Calculated properties

| Compound | System | Method | Remark | Result |
|---|---|---|---|---|
| H3PO4-induced splitting of Ge(OH)3-OGe(OH)3 (GeO2 model cluster) at its Ge–O bond under aqueous conditions | 1 further explicit water, etchant at 1 mol/L, an alternative to the lowest path found, associative path | ωB97M-V/SMD//B3LYP-D4 | this method missed its lab check | activation free energy at 25 °C (largest rise from the reactants or any earlier minimum) 41.5 kJ mol⁻¹ |
| Si-H bond cleavage in Si(CH3)3-H, a cluster model of H-rich SiC or SiCO, by aqueous OH⁻ | 3 further explicit waters, etchant at 1 mol/L, associative path | DLPNO-CCSD(T)/CBS//B3LYP-D4 plus ωB97M-V/SMD solvation | this method missed its lab check | activation free energy at 25 °C (largest rise from the reactants or any earlier minimum) 85.4 kJ mol⁻¹; log10 of the Eyring rate constant per bond (s⁻¹) at 25 °C and 1 M etchant -2.2 |
| aqueous cleavage of the Si-N bond of SiCl(OH)2-NHSiH3 (a cluster model of nitride with leftover Cl) by HF with HCl | 3 further explicit waters, etchant at 1 mol/L, its parts already together, associative path | ωB97M-V/SMD//B3LYP-D4 | this method missed its lab check; ωB97M-V's Si-N barriers are far below those from measured etch rates | activation free energy at 25 °C (largest rise from the reactants or any earlier minimum) 39.6 kJ mol⁻¹; per-bond log10 TST rate (rate in s⁻¹) for 1 M preassociated etchant at T = 25 °C 5.9 |
| the aqueous cleavage of the Si-Si bond of SiF3-SiH2PH2 (a cluster model of phosphorus-doped silicon) by HF2⁻ | 3 further explicit waters, etchant at 1 mol/L, associative path | ωB97M-V/C-PCM//B3LYP-D4 | this method missed its lab check | activation free energy at 25 °C (largest rise from the reactants or any earlier minimum) 59.5 kJ mol⁻¹; log10 of the Eyring rate constant per bond (s⁻¹) at 25 °C and 1 M etchant 2.4 |
| neutral-water hydrolysis of the B-O bond of [BF3-OSiH3]⁻ (borosilicate-glass cluster) | 3 further explicit waters, in pure water, an alternative to the lowest path found, dissociative path | r2SCAN-D4/SMD//B3LYP-D4 | this method missed its lab check; rough, as a constrained structure stands in for a saddle | activation free energy at 25 °C (largest rise from the reactants or any earlier minimum) 153.8 kJ mol⁻¹ |
| Mo–O bond cleavage in MoO2(OH)-OMoO2OH (a cluster model of MoO3) by Cl⁻ in aqueous solution | 3 further explicit waters, etchant at 1 mol/L, a path on which the metal first binds the new group | ωB97M-V/SMD//B3LYP-D4 | this method missed its lab check; the vibrations don't confirm a saddle; the metal has fewer neighbors than in many solids, so may react far more easily than its film; the metal may hold too few waters; ωB97M-V's barriers on metals are below measured ones; forms with a further bridge, which can be much lower, were left out | activation free energy at 25 °C (largest rise from the reactants or any earlier minimum) 41.8 kJ mol⁻¹; log10 of the Eyring rate constant per bond (s⁻¹) at 25 °C and 1 M etchant 5.5 |
| the aqueous oxidation of the Ge-Si bond of GeH3-SiH3 (a cluster model of SiGe) by H2O2 with F⁻ | 3 further explicit waters, etchant at 1 mol/L, its parts already together, multistep oxidation | r2SCAN-D4/SMD//B3LYP-D4 | this method missed its lab check; ωB97M-V's barriers for Ge and SiGe are far above those from measured etch rates | activation free energy at 25 °C (largest rise from the reactants or any earlier minimum) 65.3 kJ mol⁻¹; per-bond log10 TST rate (rate in s⁻¹) for 1 M preassociated etchant at T = 25 °C 1.3 |
| the aqueous cleavage of the Si-Si bond of Si(OH)2-Si on an edge of a ten-atom cage cut from silicon and capped with H, as on a (100) face (a cluster model of silicon) by water (helped by H3PO4) | 3 further explicit waters, etchant at 1 mol/L, associative path | PBE0-D3(BJ)/SMD//B3LYP-D4 | this method missed its lab check | activation free energy at 25 °C (largest rise from the reactants or any earlier minimum) 79.8 kJ mol⁻¹; log10 of the Eyring rate constant per bond (s⁻¹) at 25 °C and 1 M etchant -1.2 |